Simulation summary

Compound & Space group & Case & Theory & Remark & Result \\
\hline
rutile (TiO2) & - & osmium incorporated on the titanium sublattice (OsTi), charge +3, spin 1/2, about D2h symmetry, nucleus: O with 1 Os at 1.88 Å and 2 Ti at 2.07 to 2.09 Å, 1.88 Å from the atom with the most spin, mean of 4 alike & r2SCAN on HSE06 geometries & in a test radical the isotropic part was over 25% off the all-electron value & ¹⁷O isotropic hyperfine coupling constant -8.38 MHz; A_dip(¹⁷O) (A∥ = A_iso + 2A_dip) -13.5 MHz \\
unpassivated, adsorbate-free Ge(001) surface, 2×1 & - & reaction Si(SiH3)4(g) → Si(SiH3)3* + SiH3* (dissociative adsorption; the two halves go to facing atoms of two dimer rows) at whichever two nearby dimer atoms give the lowest path (bare Ge and bare Ge), 2.56 nm² cell & HSE06-D3(BJ)//r2SCAN+rVV10 & r2SCAN+rVV10 missed its lab check on barriers & activation barrier relative to the adsorbed state 0.92 eV; transition-state energy relative to the separated reactants -0.45 eV; reverse barrier 1.94 eV; energetic span of the reaction path (largest rise from any state to a later one) 0.92 eV \\
A-La2O3 & - & vacancy–silicon complex (VLa–SiLa), charge -1, spin 1/2, about C1 symmetry, nucleus: La with 7 O at 2.36 to 2.88 Å, 4.56 Å from the atom with the most spin & DD-PBE0 on HSE06 geometries & this charge is never the stable one; the isotropic part lacks core polarization & A_iso(¹³⁹La) 24.7 MHz; ¹³⁹La dipolar hyperfine term A_dip (A∥ = A_iso + 2A_dip) 5.62 MHz \\
SiF4(ads) → SiF3(ads) + F(ads) on tetragonal WSi2(112) (Si termination, Si precoverage 14.5 nm⁻²) & - & 1.24 nm² cell & harmonic transition-state theory on RPBE//rev-vdW-DF2 & the barrier may be far too high, as the path may not begin at the reactant's lowest pose; the search may have missed a lower arrangement of the layer; DFT didn't follow the whole path & log10 of the reactive sticking coefficient at 300 °C -13.1 \\
RuSi & Pm-3m & interstitial aluminum diffusion & r2SCAN meta-GGA & not checked against measurements & 3D migration barrier 2.09 eV; formation energy of the highest transition state for Al migration, referenced to bulk Al 7.86 eV; energy of the true interstitial relative to the lowest-energy configuration, in which it occupies a host site 2.07 eV; interstitial migration energy Em along a path that never takes a substitutional site 0.83 eV \\
polar o-Hf0.5Zr0.5O2 co-doped on the cation sublattice with Y (6.25%) and Ta (6.25%) & - & (001) film at +2% biaxial strain, one quasi-random Hf14Zr14Y2Ta2O64 cell, lowest unconstrained path found for polarization reversal in 32 formula units & DFT-LDA & not checked against measurements; the path passes a structure below both polar states; its saddle is one of uniform reversal & energy barrier for polarization reversal 20.4 meV per formula unit \\
3C-SiC(001) (2×1), H-covered apart from the site & - & reaction GeH4(g) → GeH3* + H* (dissociative adsorption) at the two atoms of one dimer (bare Si and bare Si), 1.52 nm² cell & transition-state theory on HSE06-D3(BJ)//r2SCAN+rVV10 & r2SCAN+rVV10 missed its lab check on barriers & log k (base 10, s⁻¹) referenced to the adsorbed state, T = 1100 °C 12.0; log k (base 10, s⁻¹) referenced to the adsorbed state, T = 1350 °C 12.1; log k (base 10, s⁻¹) referenced to the adsorbed state, T = 1600 °C 12.1 \\
amorphous oxide of In and Zn in the atomic ratio 1:5 & - & O atom (neighbours Zn at 1.91 Å (which has 4 O), Zn at 1.92 Å (4 O), Zn at 2.12 Å (5 O), Zn at 2.14 Å (4 O); 2.78 Å from the defect) at an O vacancy with one H 2.1 Å away (charge 0; as H on metal; the missing O was bonded to 4 Zn; the metals nearest to the vacant site are Zn at 1.9 Å, Zn at 2.0 Å, Zn at 2.1 Å, Zn at 2.4 Å and Zn at 2.7 Å) & HSE06 on r2SCAN geometries & not checked against measurements; a learned potential made the glass; it may ionize in a larger cell; this form is never the stable one in HSE06 & ¹⁷O Fermi contact term -72.7 MHz; smallest-magnitude ¹⁷O A-tensor principal component -63.8 MHz; intermediate-magnitude ¹⁷O A-tensor principal component -63.9 MHz; principal value of A(¹⁷O) with the largest magnitude -90.4 MHz \\
Fe-doped zinc-blende AlN (4.17% of cations replaced) & - & stress-free, one quasi-random Al46Fe2N48 cell & HSE06 on r2SCAN+rVV10 geometries & not checked against measurements & valence-band maximum relative to that of the wurtzite phase, aligned at the anions -0.03 eV; conduction-band offset relative to the wurtzite phase, aligned at the anions -0.30 eV \\
amorphous Ga-Zn oxide (Ga:Zn = 5:1) & - & O atom (neighbours Ga at 1.84 Å (which has 4 O), Ga at 2.01 Å (4 O), Zn at 2.05 Å (5 O), Ga at 2.23 Å (5 O); 2.58 Å from the defect) at an O vacancy (charge +2; the missing O was bonded to 3 Ga; nearest metals Ga at 2.1 Å, Ga at 2.6 Å, Ga at 2.7 Å, Ga at 2.9 Å and Ga at 3.8 Å) & LAK ΔSCF on r2SCAN geometries & not checked against measurements; a learned potential made the glass; includes a lasting rearrangement of the glass; without the cell's charged background, about 0.2 eV higher per unit of positive charge & ΔEB(O 1s) with respect to the pristine-film O average 0.16 eV \\
N3≡Ga• dangling bond near the SiO2/Al0.25Ga0.75N polar-face interfaces & - & 0.6 Å into the Al0.25Ga0.75N from interface 1, the metal face, (0001), of Al0.25Ga0.75N against SiO2, total charge 0, reaction: among the atoms of Ga-H + HF, a step that breaks Ga-H and F-H and forms Al-F and H-H & HSE06 hybrid DFT & one path at one site in one model; an end point may not be fully relaxed; not checked against measurements & energy of the reaction end point, taking the isolated charge-neutral passivated site plus HF(g) as zero -1.00 eV \\
MoC & P-6m2 & chromium diffusion by exchange with a vacancy, on Mo's site, paired with a vacancy of Mo & RPBE on r2SCAN geometries & not checked against measurements & solute–vacancy binding energy (positive = attractive) 0.05 eV \\